[r2SCAN on HSE06 geometries] 4H-SiC (space group P63mc), beryllium dopant on a carbon site, 4H, charge +1, spin 3/2, on the quasi-cubic C site, C3v symmetry (remark: this charge is never the stable one): net spin on all the Be atoms = 0.96 electrons, net spin on all the C atoms = 1.00 electrons, net spin on all the Si atoms = 1.04 electrons